Calculated properties

crystal & symmetry & theory & remark & result \\
\hline
Zr2SnH3 & #164 & r2SCAN & - & net magnetization 0.0 Bohr magnetons per atom \\
SmNiGe & Pnma & PBEsol & 4f moments left out & net magnetization 0.0 Bohr magnetons per atom \\
LiSn2N3 & #36 & r2SCAN & - & hydrogenic donor binding energy 25.06 meV; effective donor Bohr radius aD 26.4 Å; static relative permittivity εr screening a point charge 10.9 \\
AuGa & Pnma & PBEsol & - & calculated density 12.74 g/cc; DOS(EF) 0.25 per eV per atom \\
BaLa2In3 & P4/mmm & PBE & - & average volume per atom 34 Å^3/atom \\
Pt3Bi2Se2 & #199 & r2SCAN & - & average volume per atom 23 Å^3/atom \\
Tb5Ni2Tl & I4/mcm & r2SCAN & - & calculated density 9.42 g/cc; decomposition energy (negative if stable) 27 meV per atom; DOS(EF) 0.96 per eV per atom \\
PdAgSn2 & #164 & r2SCAN & - & average volume per atom 22 Å^3/atom \\